r²SCAN predicts that Al3Cs3OSSe4 in P21/c, monoclinic has an ion-clamped dielectric constant (r²SCAN) of 3.53.
r²SCAN predicts that BrCaCsI3Na in Pmc21, orthorhombic has an ion-clamped dielectric constant (r²SCAN) of 3.13.
r²SCAN predicts that Cd2NaTe4Y in P-3m1, trigonal has an ion-clamped dielectric constant (r²SCAN) of 6.94.
r²SCAN gives Cs2O3Se in P-3m1, trigonal an ion-clamped dielectric constant (r²SCAN) of 2.68.
r²SCAN gives NaSnBr3 in R3c an ion-clamped dielectric constant (r²SCAN) of 4.12.
r²SCAN gives ordered ZnTe0.8Se0.2 in P3m1, trigonal an ion-clamped dielectric constant (r²SCAN) of 7.45.
r²SCAN gives LaBe2B2O6F in Pmn21 an ion-clamped dielectric constant (r²SCAN) of 3.37.
r²SCAN gives KO6SrTaTi in F-43m, cubic an ion-clamped dielectric constant (r²SCAN) of 5.29.
r²SCAN gives CaMg2Se3 in P-3m1, trigonal an ion-clamped dielectric constant (r²SCAN) of 5.59.
r²SCAN predicts that AlCdNaS4Sr in Pc, monoclinic has an ion-clamped dielectric constant (r²SCAN) of 4.45.
r²SCAN gives phenacite (Be2O4Si) an ion-clamped dielectric constant (r²SCAN) of 2.74.
r²SCAN gives Ga2GeN4Zn in I-4, tetragonal an ion-clamped dielectric constant (r²SCAN) of 5.59.
r²SCAN predicts that AgCl2Li in R-3m, rhombohedral has an ion-clamped dielectric constant (r²SCAN) of 3.55.
r²SCAN predicts that MgAl3SiP5 in P21 has an ion-clamped dielectric constant (r²SCAN) of 7.52.
r²SCAN gives BrFPb in P4/nmm, tetragonal an ion-clamped dielectric constant (r²SCAN) of 4.80.
r²SCAN predicts that CdInLiP2 in P-4m2, tetragonal has an ion-clamped dielectric constant (r²SCAN) of 10.26.
r²SCAN predicts that Ba3PbS4 in Pm-3m has an ion-clamped dielectric constant (r²SCAN) of 6.36.
r²SCAN predicts that C2H4B7N7 in Pm, monoclinic has an ion-clamped dielectric constant (r²SCAN) of 3.58.
r²SCAN predicts that ZnBe4S5 in I-4 has an ion-clamped dielectric constant (r²SCAN) of 5.07.
r²SCAN predicts that As3Ga4LiTe2 in I-4m2, tetragonal has an ion-clamped dielectric constant (r²SCAN) of 9.22.
r²SCAN predicts that Al2BeGeN4 in Pmn21, orthorhombic has an ion-clamped dielectric constant (r²SCAN) of 4.54.
r²SCAN predicts that Ba4HgAl6O14 in I-42m has an ion-clamped dielectric constant (r²SCAN) of 2.79.
r²SCAN gives zincblende AsGa in F-43m, cubic an ion-clamped dielectric constant (r²SCAN) of 11.63. When it is measured, the electronic permittivity is 10.9 (300 K).
r²SCAN gives I8K6Sr in Fm-3m, cubic an ion-clamped dielectric constant (r²SCAN) of 2.69.
r²SCAN gives Br4Cl3Nb3Te in P3m1, trigonal an ion-clamped dielectric constant (r²SCAN) of 5.93.
r²SCAN predicts that CuS2Sb in C2/c, monoclinic has an ion-clamped dielectric constant (r²SCAN) of 11.91.
r²SCAN predicts that Nb2O7Sr2 in Ima2, orthorhombic has an ion-clamped dielectric constant (r²SCAN) of 4.59.
r²SCAN predicts that O3RaSi in C2/c, monoclinic has an ion-clamped dielectric constant (r²SCAN) of 2.69.
r²SCAN predicts that LiRhSnZr in F-43m, cubic has an ion-clamped dielectric constant (r²SCAN) of 16.77.
r²SCAN gives SSb2Te2 in R-3m, rhombohedral an ion-clamped dielectric constant (r²SCAN) of 23.48.
r²SCAN predicts that MgSi2O5 in Cmme has an ion-clamped dielectric constant (r²SCAN) of 2.19.
r²SCAN predicts that F3OV in R-3, rhombohedral has an ion-clamped dielectric constant (r²SCAN) of 2.26.